{"formula": "Cu2ZnIn2Se5", "sg": "Cm", "case": "on the lattice of Cu2CdIn2Se5", "xc": "SCAN0", "calculated band gap [eV]": 1.4}